DFT results

1. CaLa$_4$Sb$_4$Te [I4/mmm]: mBJ computed E$_g$ (mBJ) 0.21 eV
2. Li3Y2P3 [R-3m]: mBJ computed E$_g$ (mBJ) 0.18 eV
3. AcCl₂O₂Y [Imma]: mBJ computed E$_g$ (mBJ) 6.21 eV
4. Ba$_4$BiAsO [I4mm]: mBJ computed E$_g$ (mBJ) 1.19 eV